| crystal | symmetry | method | result |
|---|---|---|---|
| CdBi<sub>2</sub>S<sub>4</sub> | R-3m | rev-vdW-DF2 | elastic stiffness c33 42.37 GPa; elastic stiffness c44 20.08 GPa; Poisson's ratio (Hill) 0.267; harmonic mean of the directional hole effective masses 0.885 mₑ |
| ScNbInC | P-3m1 | PBEsol | elastic stiffness c33 221.2 GPa; elastic stiffness c44 75.34 GPa; Poisson's ratio (Hill) 0.234; longitudinal sound speed in the polycrystalline material 5.898 km/s; shear sound speed (polycrystalline) 3.477 km/s; Debye temperature from elastic constants 449.4 K |
| Ta6FeP2 | P-62m | HSE06 | elastic stiffness c33 358.7 GPa; elastic stiffness c44 105.2 GPa; Poisson's ratio (Hill) 0.308; longitudinal sound speed in the polycrystalline material 5.177 km/s; shear sound speed (polycrystalline) 2.727 km/s; Debye temperature from elastic constants 364.0 K |
| Ti2Ru2Co2ZnAl | P-4m2 | PBEsol | elastic stiffness c33 321.6 GPa; elastic stiffness c44 101.8 GPa; Poisson's ratio (Hill) 0.308; longitudinal sound speed in the polycrystalline material 6.389 km/s; shear sound speed (polycrystalline) 3.365 km/s; Debye temperature from elastic constants 479.1 K |